| Formula | Symmetry | System | Functional | Remark | Surface energy [J/m2] |
|---|---|---|---|---|---|
| (100) WPt3 surface | Pmmn, no. 59 | 9.1 Å thick film | HSE06 | doubtful: it includes the strain energy of another functional's geometry | 2.17 |